Computed values

At the DFT-HSE06 level, a (010)-oriented monoclinic Cu1 S4 Sr1 Ta1 surface (P2_1/m) (8.3 Å film) shows an electron affinity of 3.3 eV.
According to r2SCAN+SOC, Zr_Y in tetragonal Ge2 Ni1 Y1 Zn1 (I-4m2) (1 in 5) (remark: doubtful: it includes the strain energy of another functional's geometry) has a substitutional energy of 1.2 eV.
At the DFT-PBEsol level, Cl_S (site 4 of 6) in monoclinic Cd2 Hg1 S6 Zn3 (Pm) (16.7% Cl) shows a theoretical widest gap in the density of states around E_F of 0.570 eV and a theoretical ε(lowest unoccupied) − ε(highest occupied) of 0.000 eV.
At the DFT-PBEsol level, a (010)-oriented orthorhombic Pt1 Y6 Zn5 surface (Cmmm) (7.4 Å film) shows a specific surface energy of 1.2 J m⁻².
According to DFT-HSE06, monoclinic Cd5 S6 Zn1 (Pm) has a theoretical widest gap in the density of states around E_F of 2.191 eV and a theoretical ε(lowest unoccupied) − ε(highest occupied) of 2.191 eV.
According to DFT-HSE06, a (11-20)-oriented trigonal C1 N3 Zr4 surface (P-3m1) (8.0 Å film) (remark: doubtful: it includes the strain energy of another functional's geometry) has a specific surface energy of 2.8 J m⁻².
At the DFT (LDA) level, a (11-20)-oriented rhombohedral As1 Ga5 N1 P3 surface (R3m) (3.8 Å film) shows an electron affinity of 3.7 eV.
At the PET-OMat-S (machine-learned potential) level, a (100)-oriented tetragonal B2 Hf1 Ni2 surface (I4/mmm) (8.5 Å film) shows a specific surface energy of 2.7 J m⁻².
At the DFT-PBEsol level, Hg substituting for Ag (3-fold site) in Ag2BiO3 (Pnn2) (1 in 8) shows a length of lattice vector a of 6.056 Å, a lattice constant b of 6.238 Å, a lattice parameter c of 9.750 Å and a change in cell volume per atom of 2.304 %.
According to DFT-HSE06, Si_In (4-fold site) in tetragonal indium monotelluride (25% Si) has a theoretical ε(lowest unoccupied) − ε(highest occupied) of 0.000 eV.
At the DFT (LDA) level, H_i[0] in monoclinic Cl6 Ge2 Mn1 (C2/m) (27-atom cell) shows a theoretical widest gap in the density of states around E_F of 1.373 eV and a theoretical ε(lowest unoccupied) − ε(highest occupied) of 1.373 eV.
At the DFT-PBEsol level, Pb_Bi in hexagonal Ag1 Bi1 Yb1 (P6_3mc) (1 in 12) shows a substitutional energy of 0.2 eV.
At the DFT-HSE06 level, Al_Co[0] in tetragonal Al5 Co1 Y1 (P4/mmm) (28-atom cell) shows a density of states within about 0.4 eV of the Fermi energy of 0.260 states/eV per atom.
At the DFT-r2SCAN level, Na_Ca (site 2 of 3) in trigonal Ag3 Ca2 Mg1 (P-3m1) (1 in 12) shows a substitutional energy of 0.8 eV.
At the DFT-PBEsol level, a (100)-oriented tetragonal Al3 As5 B2 surface (I-4m2) (3.7 Å film) shows a theoretical E_g^dir of 1.282 eV.
According to PBEsol+D3, Se_Te in monoclinic In3SbTe2 (IST) (C2/m) (1 in 10) has a density of states within about 0.4 eV of the Fermi energy of 0.305 states/eV per atom.
According to HLE17, a (010)-oriented monoclinic Ag1 Ca1 S3 Y1 surface (P2_1/m) (7.8 Å film) has a theoretical E_g^dir of 2.536 eV.
According to DFT (LDA), Cd_Ga (next to 1 In, 1 S and 2 Se) in a sheet of ordered In0.75Ga0.25Se0.75S0.25 (1 in 4) has a total spin moment per cell of 0.988 Bohr magnetons and a highest spin moment of any atom of 0.244 Bohr magnetons.
According to DFT-HSE06, Cu_Zn[0] (4-fold site) in tetragonal Al1 Ca2 Cu4 Zn3 (P-4m2) (30-atom cell, from the pure elements) (remark: doubtful: it includes the strain energy of another functional's geometry) has a defect formation energy of 0.3 eV.
At the DFT-r2SCAN level, TiAl3-type VPt3 shows a density of states within about 0.2 eV of the Fermi energy of 0.751 states/eV per atom, a mean carrier speed at the Fermi energy of 3.989 10⁵ m/s, an electron spin polarization in an energy window around E_F of 41.41 % and a highest spin moment of any atom of 1.212 Bohr magnetons. In experiments on VPt3 (phase not stated), the ordered moment is 1 μB (for V, 1.7 K, atomically ordered).
According to DFT-r2SCAN, V_Cu[0] in cubic Cu1 Mg1 Pt1 Sc1 (F-43m) (32-atom cell) has a density of states within about 0.4 eV of the Fermi energy of 0.556 states/eV per atom.
At the HSE06+D3(BJ) level, Hg_Al in orthorhombic Al1 Au1 S2 (Ibam) (1 in 8) (remark: doubtful: it includes the strain energy of another functional's geometry) shows a substitutional energy of 3.6 eV.
According to DFT-r2SCAN, hexagonal N4 Ta1 W3 (P-6m2) has a formation energy of -0.4 eV/atom.
According to DFT-HSE06, Ga_B (next to 2 P and 2 Sb) in orthorhombic As1 B4 P2 Sb1 (Pmm2) (1 in 16) has a theoretical widest gap in the density of states around E_F of 0.860 eV and a theoretical ε(lowest unoccupied) − ε(highest occupied) of 0.860 eV.
At the DFT-r2SCAN level, monoclinic Bi1 Ni1 Sn6 (C2/m) shows a formation energy of 0.1 eV/atom.
According to r2SCAN+rVV10, a (001) slab of monoclinic KAsF6 (potassium hexafluoroarsenate) (C2/m) (16.8 Å film) has a VBM depth below vacuum of 10.2 eV.
At the DFT-HSE06 level, a (110)-oriented tetragonal Al1 Nb3 Ru4 surface (P4/mmm) (4.3 Å film) shows a work function Φ of 4.5 eV.
According to DFT-PBEsol, In substituting for Sb in Hf4SbAs2P (P-6m2) (1 in 4) has a density of states within about 0.4 eV of the Fermi energy of 0.368 states/eV per atom.
According to DFT (LDA), the (100) surface of CaCuBi (P4/nmm) (11.3 Å film) has a work function Φ of 3.1 eV.
According to DFT-HSE06, a (100)-oriented tetragonal Ni2 Si2 Zr1 surface (I4/mmm) (11.2 Å film) has a theoretical VBM–CBM gap of 0.0 eV.
At the r2SCAN+rVV10 level, V_Sn[0] in monoclinic Pd1 Se3 Sn1 (C2/m) (30-atom cell, from the pure elements) shows a defect formation energy of 3.3 eV.
At the DFT-r2SCAN level, a neutral Si-on-Ge antisite (next to 2 Si and 2 Sn) in SnGe2Si7 (Imm2) (50-atom cell) shows a theoretical widest gap in the density of states around E_F of 0.362 eV and a theoretical ε(lowest unoccupied) − ε(highest occupied) of 0.362 eV.